First-principles data

| formula | case | method | remark | result |
|---|---|---|---|---|
| an isolated pair of neutral W and Hg atoms | lowest electronic state found, classical scattering by the repulsive part of the potential, by centre-of-mass energy | scalar-relativistic PBE0 | not checked against measurements | diffusion cross-section Q⁽¹⁾ at E = 100 eV 5.76 Å²; diffusion cross-section Q⁽¹⁾ at E = 300 eV 3.77 Å²; diffusion cross-section Q⁽¹⁾ at E = 1000 eV 2.25 Å²; diffusion cross-section Q⁽¹⁾ at E = 3000 eV 1.32 Å² |
| isolated system of one neutral lithium atom and one neutral osmium atom | lowest electronic state found, classical scattering by the repulsive part of the potential, by centre-of-mass energy | scalar-relativistic CCSD(T) | not checked against measurements | diffusion cross-section Q⁽¹⁾ at E = 100 eV 2.07 Å²; diffusion cross-section Q⁽¹⁾ at E = 300 eV 1.14 Å²; diffusion cross-section Q⁽¹⁾ at E = 1000 eV 0.523 Å²; diffusion cross-section Q⁽¹⁾ at E = 3000 eV 0.222 Å² |
| isolated system of one neutral hydrogen atom and one neutral oxygen atom | lowest electronic state found, classical scattering by the repulsive part of the potential, by centre-of-mass energy | scalar-relativistic Hartree-Fock | not checked against measurements | diffusion cross-section Q⁽¹⁾ at E = 100 eV 0.379 Å²; diffusion cross-section Q⁽¹⁾ at E = 300 eV 0.152 Å²; diffusion cross-section Q⁽¹⁾ at E = 1000 eV 0.0383 Å² |
| an isolated pair of neutral Pd and Cd atoms | lowest electronic state found, classical scattering by the repulsive part of the potential, by centre-of-mass energy | scalar-relativistic Hartree-Fock | not checked against measurements | diffusion cross-section Q⁽¹⁾ at E = 100 eV 5.34 Å²; diffusion cross-section Q⁽¹⁾ at E = 300 eV 3.38 Å²; diffusion cross-section Q⁽¹⁾ at E = 1000 eV 1.89 Å²; diffusion cross-section Q⁽¹⁾ at E = 3000 eV 1.04 Å² |